Computed values

With DFT-LDA, we obtain for TiS2 (titanium(IV) sulfide) [No. 164] (remark: doubtful) an average DOS within approximately ±0.2 eV of the Fermi level of 0.205 states/eV per atom.